First-principles data

With r2SCAN+rVV10, we obtain for a Si atom (in SiH; bonded to H, and to 4 Mo of the surface) of reacted SiH3 (split into SiH (on Mo) and 2 × H (on Mo)) on bare Mo(110) (coverage 0.89 per nm²) (remark: other products may be lower) an internuclear distance of the silicon-hydrogen bond of 1.49 Å, a shortest Si–Mo bond length to the surface of 2.44 Å, a maximum bond length r_max(Si–Mo_surf) of 2.81 Å and a height along the surface normal, measured from the adsorbate-free slab's topmost heavy atom of 1.8 Å.
Calculations on a Si atom (in SiH3; bonded to 3 H, and to C of the surface) of reacted SiH4 (split into SiH3 (on C) and H (on C)) on symmetrically dimerized bare diamond(100)(2×1) surface (surface concentration Γ = 0.99 nm⁻²) with r2SCAN+rVV10 (remark: other products may be lower) yield an internuclear distance of the silicon-hydrogen bond of 1.48 Å, a silicon–carbon bond distance to the surface of 1.91 Å and a height along the surface normal, measured from the adsorbate-free slab's topmost heavy atom of 1.9 Å.